First-principles data

PET-OMat-S (machine-learned potential) run on tetragonal Ru2NiAl2(110) surface (space group I4mm, tetragonal), t_film = 6.2 Å finished: surface formation energy = 1.88 J/m2
DFT-HSE06 run on Be2HgZnTe4 (space group P3m1), Sb substituting for Te (next to 1 Be and 3 Zn), 1 in 16 finished: calculated maximum gap around the Fermi energy = 1.363 eV, calculated E_LUMO − E_HOMO = 0.000 eV
DFT-r2SCAN run on tetragonal ScHfSn(100) surface (space group P4/nmm, tetragonal), t_film = 6.3 Å finished: work function Φ = 3.65 eV
optPBE-vdW run on rhombohedral La3Mn2Sb3O14 (space group R-3m, rhombohedral), In_Mn defect (8-fold site), 1/4 substitution (remark: doubtful: the moment doesn't fit the electron count, so bands are partly filled on this k-mesh) finished: total magnetization of the cell = 15.55 μ_B, highest spin magnetic moment among all atomic sites = 4.436 μ_B
HISS run on tetragonal Ir2AuZn3(110) surface (space group P4/mmm, tetragonal), t_film = 6.5 Å (remark: doubtful: it includes the strain energy of another functional's geometry) finished: surface formation energy = 1.75 J/m2
DFT-HSE06 run on trigonal YPd2ZnGa2(11-20) surface (space group P-3m1, trigonal), t_film = 8.5 Å (remark: doubtful) finished: near-Fermi-level density of states (DOS, window half-width ≈ 0.2 eV) = 0.368 states/eV per atom
DFT-PBEsol run on Be3ZnO4 (space group I-42m), (100) surface, 6.0 Å film finished: surface formation energy = 3.14 J/m2
DFT-r2SCAN run on eta-Ti3N2, O_N defect, 1/14 substitution finished: lattice parameter along the a axis = 2.993 Å, c = 21.54 Å, doped-site bond distance d_avg, averaged over the 6 nearest neighbours = 2.151 Å, relative change in volume per atom = -0.070 %